Calculated properties

[r²SCAN] SiC (carborundum) (No. 216), 30° Shockley partial dislocation, Burgers vector 1/6⟨112⟩, line along ⟨110⟩, glide plane (111), core structure: shuffle set, without the glide set's core column, dipole array with cores 14 Å apart (remark: not checked against measurements): lowest change in an atom's Voronoi volume from the bulk (at the Si core) = -2.8 %, highest change in an atom's Voronoi volume from the bulk (at the Si core) = 31.2 %
[r²SCAN] BN (F-43m), 30° Shockley partial, Burgers vector 1/6⟨112⟩, line along ⟨110⟩, glide plane (111), lowest core structure found, dipole array with cores 12 Å apart (remark: not checked against measurements): lowest change in an atom's Voronoi volume from the bulk (at the B core) = -3.9 %, highest change in an atom's Voronoi volume from the bulk (at the B core) = 13.0 %